{"formula": "H-terminated Si(110) (one H per surface Si atom)", "case": "etch step (*Si)(*SiH)2SiH + HCl(g) → (*Si)(*SiH)2SiCl + H2(g) (HCl replacing H), computational cell spanning 1.25 nm² in the surface plane", "xc": "r2SCAN+rVV10", "Si-Cl distance at the transition state (a bond that the reaction forms) [Å]": 2.59, "H-H distance at the transition state (a bond that the reaction forms) [Å]": 0.87, "chlorine–hydrogen separation in the transition state for the bond that breaks [Å]": 1.78, "silicon–hydrogen separation in the transition state for the bond that breaks [Å]": 1.76, "lower limit of the transition-state imaginary vibrational frequency [cm⁻¹]": 681}
{"formula": "ditantalum nitride (Ta2N)", "sg": "P-31m", "case": "gold diffusion by exchange with a vacancy, on the Ta sublattice, in a pair with one Ta vacancy", "xc": "PBEsol on r2SCAN geometries", "remark": "not checked against measurements", "Eb(solute–vacancy), with Eb > 0 for attraction [eV]": 0.71}
{"formula": "alpha-alumina", "case": "Y_Al, charge +1, spin 1/2, about C1 symmetry, nucleus: Al with 6 O at 1.84 to 1.98 Å, 1.88 Å from the atom with the most spin", "xc": "DD-PBE0 on HSE06 geometries", "remark": "the isotropic part lacks core polarization", "²⁷Al Fermi contact coupling A_iso [MHz]": -18.5, "axial hyperfine coupling constant b of ²⁷Al with A∥ = a + 2b [MHz]": 0.95}
{"formula": "the gas-phase dissociation PH2(NMe2) → PH2 + NMe2", "xc": "ωB97M-V//ωB97X-D3(BJ)", "remark": "not checked against measurements", "bond dissociation energy at 0 K [eV]": 2.83}
{"formula": "clean Mo(110) vs. amorphous SiO2 with 4.1 OH/nm²", "case": "initial uptake of Mo(CO)6 after the inhibitor butylphosphonic acid (100 Pa; a layer with a one-molecule gap in each cell wherever it stays), partial pressure of the precursor: 10 Pa", "xc": "transition-state theory on optB88-vdW//r2SCAN+rVV10 (no better than guessing on published processes)", "remark": "r2SCAN+rVV10 missed its lab check on sticking probabilities; first steps on ideal surfaces, not a film's selectivity; one patch of a glass that a learned potential made; the slab has a lower form; this approach missed its lab check on selectivity; uptake on Mo(110) may be too low; uptake on SiO2 may be too high", "lg of the substrate-to-substrate uptake rate ratio, Mo(110) divided by SiO2, T = 250 °C": -53.0}
{"formula": "gaseous Al(vinyl)", "case": "name: vinylaluminium", "xc": "ωB97M-V without VV10//ωB97X-D3(BJ)", "permanent dipole moment [D]": 0.67}
{"formula": "surface reaction Mo(CH3)Cl_ads → Mo(CH3)_ads + Cl_ads on single-crystal Mo(321)", "xc": "RPBE//rev-vdW-DF2", "ETS − EIS, with the adsorbed reactant as initial state [eV]": 0.03}
{"formula": "amorphous phase of In-Ga-Zn-O with 5:1:6 cation stoichiometry", "case": "O atom (neighbours Zn at 1.98 Å (which has 4 O), Zn at 1.98 Å (4 O), Zn at 2.04 Å (4 O), In at 2.09 Å (5 O); 3.14 Å from the defect) at an O vacancy holding one H (charge +1; as H on metal; the missing O was bonded to 1 In, 1 Ga and 1 Zn; nearest metals Zn at 1.8 Å, Ga at 2.0 Å, In at 2.7 Å, Zn at 3.3 Å and Zn at 3.4 Å)", "xc": "r2SCAN ΔSCF", "remark": "not checked against measurements; a learned potential made the glass; without the cell's charged background, about 0.2 eV higher per unit of positive charge", "ΔEB(O 1s) with respect to the pristine-film O average [eV]": 0.03}
{"formula": "gas-phase reaction Sn(SH)4 → Sn(SH)3 + SH", "xc": "a collision-limit estimate on PBE0-D3(BJ)", "remark": "not checked against measurements", "common logarithm of an upper bound on the high-pressure-limit rate constant in s⁻¹ at 200 °C": -12.5, "common logarithm of an upper bound on the high-pressure-limit rate constant in s⁻¹ at 300 °C": -7.2, "common logarithm of an upper bound on the high-pressure-limit rate constant in s⁻¹ at 400 °C": -3.5}
{"formula": "RuAl(110) (clean surface)", "case": "O atom (bonded to C, and to Ru of the surface; O-C 1.18 Å, O-surface Ru 2.39 Å) of intact adsorbed W(CO)6, surface coverage 1.00 nm⁻²", "xc": "RPBE ΔSCF on r2SCAN+rVV10 geometries", "remark": "its lab check passed, but had no case like this; at best metastable, as a reacted form is lower", "BE(O 1s) relative to the Fermi edge with single-line experimental calibration [eV]": 532.09}
{"formula": "SiHCl3* dissociation to SiHCl2* and Cl* on Mo/Si-terminated t-MoSi2(110)", "xc": "optB88-vdW//rev-vdW-DF2", "remark": "the same calculation in rev-vdW-DF2 missed its lab check", "ETS − EIS, with the adsorbed reactant as initial state [eV]": 0.18, "apparent activation barrier, referenced to the gas-phase reactant [eV]": -1.60}
{"formula": "scandium-doped Hf0.75Zr0.25O2, monoclinic P21/c polymorph, 6.25% cation-site substitution, 1.56% of O sites vacant as compensation", "case": "no applied stress, one SQS realization with cell contents Hf23Zr7Sc2O63", "xc": "HSE", "remark": "not checked against measurements", "mean optical dielectric constant": 4.28}
{"formula": "the reaction CH3CH* + O* → CH2CH* + OH* on Ir(211)", "xc": "RPBE//rev-vdW-DF2", "remark": "not checked against measurements", "reaction energy with each species adsorbed separately [eV]": -0.13}
{"formula": "Mn substituting for Ni at the Σ3 (112)[1-10] symmetric tilt grain boundary in CsCl-type NiAl", "case": "solute coverage 1.24 atoms/nm²", "xc": "DFT-LDA", "manganese solute magnetic moment [μB]": 2.08}
{"formula": "reactant complex of the gas-phase abstraction Ru(PhEt)(chd) + OH → Ru(cyclo[CH2CHCHCHCHCH])(PhEt) + H2O", "case": "doublet; PhEt: ethylbenzene, chd: 1,3-cyclohexadiene", "xc": "ωB97M-V//ωB97X-D3(BJ)", "remark": "not checked against measurements", "enthalpy change from the free reactants at 298 K [kJ/mol]": -146.1}
{"formula": "8-formula-unit SrTiO3 perovskite supercell with 2 Zr substituted for Ti", "case": "one quasi-random cell, stress-free, space group Cc", "xc": "DD-PBE0 on r2SCAN+rVV10 geometries", "remark": "not checked against measurements", "computed band gap [eV]": 3.89}
{"formula": "wurtzite BeO", "sg": "P63mc", "case": "H on O's site", "xc": "DD-RSH-CAM", "remark": "the carriers may be the host's own; the host's gap may be too wide; this method missed its lab check", "transition level (1-/1+) above Ev [eV]": 8.64, "transition level (1-/1+) below Ec [eV]": 3.04}
{"formula": "amorphous Ga-Zn oxide (Ga:Zn = 1:5)", "case": "Ga atom (bonded to 4 O; 3.91 Å from the defect) at interstitial H (charge -1; as a hydroxyl; nearest metals Zn at 2.5 Å, Zn at 2.6 Å, Zn at 2.7 Å, Zn at 3.0 Å and Zn at 3.0 Å)", "xc": "LAK on r2SCAN geometries", "remark": "such values missed their lab check; a learned potential made the glass; it may ionize in a larger cell; metals trap two of the electrons, and in HSE06 such forms are almost never as stable as charge +1", "⁷¹Ga quadrupole coupling constant (C_Q) [MHz]": 10.4}
{"formula": "GaN(10-10) (clean surface)", "case": "O atom (in C2H5O; bonded to C, and to Ga of the surface) of reacted EtOH (split into C2H5O (on Ga) and H (on N)), surface coverage 1.01 nm⁻²", "xc": "PBEsol ΔSCF on r2SCAN+rVV10 geometries", "remark": "not checked against measurements; other products may be lower", "core-level O 1s binding-energy shift (relative to O bonded to H and C in gaseous EtOH) [eV]": -3.29}
{"formula": "titanium monosilicide (TiSi)", "sg": "Pnma", "case": "one C atom captured by the Si monovacancy", "xc": "RPBE on rescaled r2SCAN geometries", "remark": "not checked against measurements", "log10 of the vacancy concentration per host atom required to trap 50% of the C at 100 °C": -30.1, "log10 of the vacancy concentration per host atom required to trap 50% of the C at 400 °C": -17.1, "log10 of the vacancy concentration per host atom required to trap 50% of the C at 800 °C": -11.1}
{"formula": "the aqueous equilibrium [TiO(OH)4]²⁻ + C3H4O4 ⇌ [TiO(C3H2O4)(OH)2]²⁻ + 2 H2O", "case": "ligand, in any protonation state: malonate", "xc": "PBE0-D3(BJ)/SMD//B3LYP-D4 with 12 explicit outer waters", "remark": "not checked against measurements, and ωB97M-V/SMD's mean absolute error on binding constants is 1.8 log units", "logarithmic equilibrium constant log K at 25 °C": 15.4}
{"formula": "single Li atom adsorbed on a suspended h-BN monolayer", "xc": "rev-vdW-DF2", "remark": "the conduction band edge is a weakly bound state; such values missed their lab check", "donor level (0/1+) below Ec [eV]": 2.04}
{"formula": "H_i defect in amorphous In-Ga-Zn oxide, cation ratio In:Ga:Zn = 5:1:3", "case": "q = -1, H–Zn = 1.66 Å, H–Ga = 1.70 Å, nearest O at 2.38 Å from H", "xc": "r²SCAN", "remark": "a learned potential made the glass; this method's wavenumbers just missed their lab check", "highest harmonic vibrational frequency of H [cm⁻¹]": 1674, "net charge on H by Bader partitioning [e]": -0.44}
{"formula": "SiHN(CH3)2 adsorbed on Co/Si-terminated CoSi2(110)", "xc": "RPBE//rev-vdW-DF2", "remark": "the same calculation in rev-vdW-DF2 missed its lab check", "formation energy relative to CH4(g), NH3(g), SiH4(g) and H2(g) [eV]": 1.57}
{"formula": "α-cristobalite SiO2(101) with 4.9 single silanols per nm²", "case": "band of the O-H stretch of OH bonded to Si (3 modes per cell) at the reacting site before the step O-H* + Hf(OMe)4 → O-Hf(OMe)3* + MeOH, 1.6 nm² cell", "xc": "rev-vdW-DF2", "average bond length for the stretching mode [Å]": 0.976}
{"formula": "HI adsorbed on the Co/Si termination of CoSi(100)", "xc": "RPBE//rev-vdW-DF2", "remark": "the same calculation in rev-vdW-DF2 missed its lab check on binding energies", "G_ads (harmonic), 10 Pa, 200 °C [eV]": 0.82, "G_ads (harmonic), 10 Pa, 300 °C [eV]": 1.04, "G_ads (harmonic), 10 Pa, 400 °C [eV]": 1.25}
{"formula": "F-covered monoclinic HfO2(-111), 18.3 F atoms/nm²", "case": "ligand transfer F* + SOCl2 → Cl* + SOFCl, which hands Cl to a top Hf atom (originally bonded to 5 F and 3 O), simulation cell with a 1.31 nm² cross-section parallel to the surface", "xc": "r2SCAN+rVV10", "remark": "other bonds change too; the starting site has a lower form; the surface is metastable, as it has a lower form", "ZPE correction to Ea (from the adsorbed state) [eV]": -0.03, "difference in zero-point vibrational energy between the transition state and the separated reactants [eV]": 0.01, "ΔZPE of reaction (separated reactants → separated products) [eV]": 0.00}
{"formula": "unsupported 2-cation-layer (111) slab cleaved from ferroelectric o-Hf0.5Zr0.5O2 (Pca21)", "case": "polar axis along c, alternating Hf and Zr planes, 4 H2O adsorbed on each surface and 1 H⁺ transferred from the positive to the negative surface per 45 Å² cell", "xc": "r2SCAN on r2SCAN+rVV10 geometries", "remark": "not checked against measurements; some molecules are loosely bound and turn easily; sensitive to the arrangement of H", "electron potential energy in vacuum outside the positive polar surface minus that outside the negative one [eV]": 1.02}
{"formula": "otherwise hydrogen-covered germanium (110) surface", "case": "reaction P(SiH3)3(g) → P(SiH3)2* + SiH3* (dissociative adsorption) at two bonded surface atoms (bare Ge and bare Ge), cell cross-section 1.36 nm² parallel to the surface", "xc": "RPBE//r2SCAN+rVV10", "remark": "not checked against measurements", "pre-reaction adsorption energy, negative when bound [eV]": 0.21, "energy of reaction, from isolated reactants to product [eV]": -0.10}
{"formula": "amorphous InGaZnO4 (cooled at 270 K/ps)", "case": "O atom (bonded to 1 Ga and 3 Zn; 3.86 Å from the defect) at an O vacancy holding one H (charge +1; as H on metal; the missing O was bonded to 2 In and 2 Ga; nearest metals Ga at 1.8 Å, In at 2.1 Å, Ga at 2.3 Å, In at 2.5 Å and In at 3.6 Å)", "xc": "r²SCAN", "remark": "such values missed their lab check; a learned potential made the glass", "electric quadrupole coupling constant C_Q of the O-17 nucleus [MHz]": 2.65, "quadrupolar asymmetry": 0.76}
{"formula": "gas-phase dissociative ionization e⁻ + WOCl4(NCMe) → WCl4(NCMe)⁺ + O + 2 e⁻", "case": "NCMe: acetonitrile", "xc": "B2GP-PLYP-D3(BJ)//ωB97X-D3(BJ)", "remark": "not checked against measurements", "thermodynamic threshold energy at 0 K [eV]": 13.33}
{"formula": "gaseous GaMe3(NCMe)", "case": "NCMe: acetonitrile", "xc": "PBE0-D3(BJ)", "dipole moment μ [D]": 6.96, "E(HOMO) [eV]": -6.53, "computed HOMO/LUMO gap, ΔEH-L [eV]": 5.82, "E_ZPE [kJ/mol]": 403.2, "absolute entropy at 298 K (standard state) [J/(mol K)]": 466, "calculated harmonic wavenumber of the strongest IR absorption band [cm⁻¹]": 744}